a-InZnO (In:Zn = 1:5), Zn atom (bonded to 4 O; 3.67 Å from the defect) at an O vacancy (charge +2; the missing O was bonded to 4 Zn; nearest metals Zn at 1.9 Å, Zn at 2.2 Å, Zn at 2.5 Å, Zn at 2.5 Å and Zn at 3.3 Å) | r2SCAN meta-GGA (remark: such values missed their lab check; a learned potential made the glass; the sign means little, as η is near 1) | ⁶⁷Zn quadrupolar coupling constant C_Q: 17.6 MHz | EFG asymmetry parameter η: 0.94